According to PET-OMAD-S (machine-learned potential), Cs3KF4 (Pm-3m) (remark: doubtful: the cell and its end members may not have kept one structure) has an energy of mixing ΔE$_{mix}$ (reference states: CsF and KF, both in space group Fm-3m) of 31.41 meV atom⁻¹.